Relaxed structures from a DFT study of these cases:
- Zr in place of one Co atom 0.2 Å below the Al/Co-terminated CoAl(110) surface
- Zr in place of one Co atom 2.1 Å below the Al/Co-terminated CoAl(110) surface
- Zr in place of one Co atom 4.1 Å below the Al/Co-terminated CoAl(110) surface

They can include metastable forms, forms that only their symmetry keeps from distorting, and reference structures, such as a clean host or a free molecule. Many lattices were held, and may come from another functional. Learned potentials proposed many of the starting structures, and made any amorphous part.

A slab (36 Al, 35 Co and 1 Zr atoms), relaxed in rev-vdW-DF2 with the first 24 atoms held:
72
Lattice="8.509 0 0 -2.8363 8.0223 0 0 0 23.5" pbc="T T F"
Al 0 0 5.5
Co 6.145 0.669 5.5
Al 3.782 1.337 5.5
Co 1.418 2.006 5.5
Al -0.945 2.674 5.5
Co 5.2 3.343 5.5
Al 2.836 4.011 5.5
Co 0.473 4.68 5.5
Al -1.891 5.348 5.5
Co 4.255 6.017 5.5
Al 1.891 6.685 5.5
Co -0.473 7.354 5.5
Co 4.255 0 7.506
Al 1.891 0.669 7.506
Co -0.473 1.337 7.506
Al 5.673 2.006 7.506
Co 3.309 2.674 7.506
Al 0.945 3.343 7.506
Co -1.418 4.011 7.506
Al 4.727 4.68 7.506
Co 2.364 5.348 7.506
Al 0 6.017 7.506
Co -2.364 6.685 7.506
Al 3.782 7.354 7.506
Al 0 0 9.51
Co 6.146 0.671 9.511
Al 3.781 1.339 9.498
Co 1.416 2.008 9.511
Al -0.945 2.674 9.511
Co 5.202 3.344 9.515
Al 2.836 4.011 9.501
Co 0.471 4.679 9.515
Al -1.891 5.348 9.511
Co 4.257 6.015 9.511
Al 1.892 6.684 9.498
Co -0.473 7.352 9.511
Co 4.255 0 11.488
Al 1.884 0.668 11.509
Co -0.47 1.342 11.526
Al 5.677 2.013 11.526
Co 3.308 2.676 11.501
Al 0.941 3.346 11.53
Co -1.418 4.011 11.527
Al 4.733 4.677 11.53
Co 2.365 5.346 11.501
Al -0.004 6.009 11.526
Co 6.144 6.681 11.526
Al 3.79 7.355 11.509
Co 6.168 0.662 13.486
Al 3.784 1.328 13.483
Co 1.426 1.992 13.504
Co 5.215 3.347 13.536
Al 2.837 4.012 13.515
Co 0.458 4.676 13.536
Co 4.248 6.031 13.504
Al 1.89 6.695 13.483
Co -0.495 7.361 13.486
Al 0.001 0 13.567
Al -0.947 2.699 13.572
Al 6.621 5.324 13.571
Co 4.255 0.001 15.388
Co 3.385 2.623 15.42
Co 2.289 5.399 15.421
Co -0.48 1.429 15.485
Co 6.155 6.592 15.485
Al 5.618 1.844 15.592
Al 1.153 3.289 15.601
Al 4.52 4.734 15.601
Al 0.057 6.181 15.592
Al 1.879 0.658 15.656
Al 3.795 7.365 15.656
Zr -1.418 4.013 16.204

A slab (36 Al, 35 Co and 1 Zr atoms), relaxed in rev-vdW-DF2 with the first 24 atoms held:
72
Lattice="8.509 0 0 -2.8363 8.0223 0 0 0 23.5" pbc="T T F"
Al 0 0 5.5
Co 6.145 0.669 5.5
Al 3.782 1.337 5.5
Co 1.418 2.006 5.5
Al -0.945 2.674 5.5
Co 5.2 3.343 5.5
Al 2.836 4.011 5.5
Co 0.473 4.68 5.5
Al -1.891 5.348 5.5
Co 4.255 6.017 5.5
Al 1.891 6.685 5.5
Co -0.473 7.354 5.5
Co 4.255 0 7.506
Al 1.891 0.669 7.506
Co -0.473 1.337 7.506
Al 5.673 2.006 7.506
Co 3.309 2.674 7.506
Al 0.945 3.343 7.506
Co -1.418 4.011 7.506
Al 4.727 4.68 7.506
Co 2.364 5.348 7.506
Al 0 6.017 7.506
Co -2.364 6.685 7.506
Al 3.782 7.354 7.506
Co 6.144 0.672 9.516
Al 3.785 1.338 9.496
Co 1.418 2.006 9.508
Al 7.56 2.674 9.496
Co 5.202 3.339 9.516
Al 2.835 4.015 9.51
Co 0.468 4.678 9.507
Al -1.892 5.352 9.51
Co 4.254 6.017 9.521
Al 1.892 6.682 9.51
Co -0.468 7.355 9.507
Al -2.835 8.018 9.51
Co 4.245 0.015 11.506
Al 1.893 0.67 11.506
Co 8.028 1.353 11.498
Co 3.317 2.659 11.498
Al 0.943 3.341 11.505
Co -1.408 3.997 11.506
Al 4.734 4.669 11.518
Co 2.369 5.351 11.539
Al 0 6.017 11.508
Co 6.14 6.683 11.539
Al 3.775 7.365 11.517
Al 5.673 2.006 11.56
Al 0.072 0.135 13.507
Co 6.151 0.622 13.536
Co 1.418 2.006 13.5
Co 5.194 3.389 13.536
Al 2.764 3.877 13.506
Co 0.513 4.652 13.523
Al -1.722 5.303 13.517
Al 1.722 6.731 13.517
Co -0.513 7.382 13.523
Al 3.798 1.347 13.559
Al 7.547 2.665 13.559
Zr 4.254 6.017 14.011
Co 8.019 1.292 15.487
Co 3.325 2.72 15.487
Co 7.082 4.025 15.491
Co 2.433 5.359 15.502
Co 6.075 6.674 15.502
Co 1.427 8.008 15.491
Al 0 6.017 15.643
Al 1.915 0.706 15.657
Al 5.672 2.006 15.683
Al 0.921 3.306 15.657
Al 4.812 4.501 16.255
Al 3.697 7.533 16.255

A slab (36 Al, 35 Co and 1 Zr atoms), relaxed in rev-vdW-DF2 with the first 24 atoms held:
72
Lattice="8.509 0 0 -2.8363 8.0223 0 0 0 23.5" pbc="T T F"
Al 0 0 5.5
Co 6.145 0.669 5.5
Al 3.782 1.337 5.5
Co 1.418 2.006 5.5
Al -0.945 2.674 5.5
Co 5.2 3.343 5.5
Al 2.836 4.011 5.5
Co 0.473 4.68 5.5
Al -1.891 5.348 5.5
Co 4.255 6.017 5.5
Al 1.891 6.685 5.5
Co -0.473 7.354 5.5
Co 4.255 0 7.506
Al 1.891 0.669 7.506
Co -0.473 1.337 7.506
Al 5.673 2.006 7.506
Co 3.309 2.674 7.506
Al 0.945 3.343 7.506
Co -1.418 4.011 7.506
Al 4.727 4.68 7.506
Co 2.364 5.348 7.506
Al 0 6.017 7.506
Co -2.364 6.685 7.506
Al 3.782 7.354 7.506
Al 3.755 1.406 9.423
Al 1.918 6.617 9.423
Al 0 0 9.506
Co 1.401 2.019 9.529
Al 7.558 2.672 9.51
Co 5.197 3.362 9.526
Co 0.476 4.66 9.526
Al -1.885 5.351 9.51
Co 4.272 6.004 9.529
Co 6.118 0.659 9.566
Al 2.836 4.011 9.555
Co -0.445 7.364 9.565
Al 1.708 0.731 11.561
Co 7.987 1.359 11.557
Al 5.743 2.162 11.56
Co 3.32 2.626 11.581
Al 0.96 3.347 11.581
Co -1.418 4.012 11.552
Al 4.714 4.676 11.581
Co 2.354 5.397 11.581
Al -0.069 5.861 11.559
Co -2.313 6.663 11.557
Al 3.965 7.292 11.561
Zr 4.255 0.001 11.681
Co 6.089 0.648 13.511
Co -0.416 7.375 13.511
Al 0 0 13.621
Co 1.397 2.015 13.59
Al 7.554 2.667 13.62
Co 5.201 3.363 13.591
Al 2.836 4.011 13.639
Co 0.472 4.66 13.591
Al -1.881 5.357 13.621
Co 4.276 6.007 13.59
Al 3.736 1.467 13.851
Al 1.937 6.556 13.851
Co 8.036 1.327 15.536
Co -1.418 4.012 15.525
Co -2.363 6.696 15.537
Co 4.255 0 15.614
Co 3.278 2.758 15.669
Co 2.395 5.265 15.669
Al 1.887 0.669 15.77
Al 5.682 2.012 15.773
Al 0.905 3.331 15.774
Al 4.768 4.693 15.775
Al -0.009 6.012 15.773
Al 3.786 7.354 15.77
